* CoYK2O4 [Pm, #6]: r2SCAN meta-GGA highest zone-center phonon frequency of the computed cell 617.4 1/cm, maximum spin magnetic moment on a single atom 2.897 μ_B
* MgBa2S2BrCl [I4mm, #107]: DFT-LDA (remark: doubtful: it includes the strain energy of another functional's geometry) ΔEf -2.19 eV per atom
* Ga2In2S5Se [C2, #5], [100] axis strained uniaxially by -3%: DFT-LDA calculated VBM–CBM gap 0.00 eV
* Sr2CuPdCl8 [Fmmm]: PET-OMat-S+D3(BJ) (machine-learned potential) (remark: not the ground state) bulk modulus K 38 GPa
* Nb3Se [Pm-3n, #223]: r2SCAN meta-GGA lowest zone-center optical phonon frequency (negative if imaginary) 104.5 1/cm
* CuAl3 [Pm-3n]: HSE12s N(E) within ~0.2 eV of EF 0.356 states/eV per atom
* Al2In2P3Sb [R3m, #160], +1% (11-20) biaxial strain: HSE06 hybrid DFT a-axis lattice constant 4.168 angstrom, length of lattice vector c 40.98 angstrom, calculated density 4.058 g/cm3, mean nearest-neighbour distance 2.474 angstrom, min. P–1NN distance 2.374 angstrom, longest P–X distance (X = first-shell neighbor) 2.566 angstrom
* ordered RuGe0.2Si0.8 [P4/mmm, #123]: DFT-LDA (remark: doubtful: it includes the strain energy of another functional's geometry) ΔEf -0.61 eV per atom
* AgNi7 [Fm-3m, #225]: optB88-vdW net spin moment 0.48 Bohr magnetons per atom
* tetragonal zircon bismuth vanadate [I41/amd, #141]: DFT-LDA ε∞ (isotropic average) 5.824, zero-frequency electronic refractive index (directional average) 2.413, optical anisotropy Δn (ne − no) 0.362 [measured: BiVO4 (phase not stated): refractive index 2.45 (single crystal, at 670 nm, mean refractive index)]
* Zn3PdRh2 [P4/mmm, #123], under 4 GPa pressure: PET-OMAD-S (machine-learned potential) volume 13.0 Å³ per atom
* AgCa2LiBr6 [R3, #146]: DFT (PBEsol) bulk modulus K 29 GPa
* CdCsAs [P4/nmm, #129]: LAK direction-averaged hole mass mh (harmonic mean) 0.508 m_0
* AlGa2InSb4 [P3m1, #156]: TASK CBM effective mass 0.06 m_0
* WNb3 [Pm-3n, #223], under +3.38% shear between [001] and [110]: MN12-SX N(E) within ~0.2 eV of EF 0.861 states/eV per atom
* NbRbSe3 [Cmc21, #36], +2% (001) biaxial strain: SevenNet-l3i5 (machine-learned potential) (remark: without LO-TO splitting) top zone-centre optical mode 296 1/cm
* LiYNiSi [F-43m]: DFT (PBEsol) calculated VBM–CBM gap 0.69 eV
* LaScIn [P4/nmm]: vdW-DF-cx (remark: doubtful: it includes the strain energy of another functional's geometry) ΔEf -0.34 eV per atom
* Al3Li2Sr [P6/mmm, #191]: r2SCAN meta-GGA ΔEf -0.22 eV per atom
* Zn3Cd2In2S8 [F222], -3.6% biaxial strain in the (001) plane: PET-OMat-S+D3(BJ) (machine-learned potential) E_strain 13.32 meV/atom, mean in-plane normal stress in the tension-positive convention -2.717 GPa
* MoCa3O6 [R-3, #148]: HSE06 hybrid DFT (remark: without LO-TO splitting) top zone-centre optical mode 801 1/cm
* InPd6Ti [P4/mmm, #123]: PET-OMat-S (machine-learned potential) lowest zone-center optical phonon frequency (negative if imaginary) 89.68 1/cm
* BiPb2Ba4AsSb2 [Pm, #6], at the lattice parameters of Ba4Hg2BiAsSb2: r2SCAN meta-GGA N(E) within ~0.2 eV of EF 0.149 states/eV per atom
* Al4TiSc [F-43m, #216]: DFT (PBEsol) volume 16.7 Å³ per atom
* AgLa2Y [P4mm]: rMS-RPBEl ΔEf -0.14 eV per atom
* ScGeSe3 [Cmc21], +0.5% biaxial strain in the (010) plane: r2SCAN+rVV10 a-axis lattice constant 3.797 angstrom, lattice parameter b 18.84 angstrom, length of lattice vector c 6.733 angstrom, calculated density 4.889 g/cm3, mean nearest-neighbour distance 2.567 angstrom, min. Se–1NN distance 2.481 angstrom
* CsKAg2O4 [C2]: DFT (PBEsol) bulk modulus K 23 GPa
* AuAgNa6O2 [P-6m2, #187]: r2SCAN meta-GGA ΔEf -0.68 eV per atom
* TlPdTiLi [F-43m, #216]: DFT (PBEsol) direction-averaged hole mass mh (harmonic mean) 0.961 m_0, G_Hill 46.14 GPa, Hill Young's modulus EH 122.1 GPa, single-crystal elastic constant C11 143.6 GPa, single-crystal elastic constant C12 100.5 GPa
* BaSr2Zn3O6 [C2], at 3 GPa: r2SCAN meta-GGA εs 12.5
* SnCu2BeSeS3 [P1, #1]: PET-MAD-S 1.6 (machine-learned potential) lowest zone-center optical phonon frequency (negative if imaginary) 72.46 1/cm
* Cd2Ti3 [R-3m, #166], at the lattice parameters of Ti3Al2: r2SCAN meta-GGA mean nearest-neighbour distance 2.751 angstrom, Cd-site bond length averaged over the 14 nearest neighbours 2.965 angstrom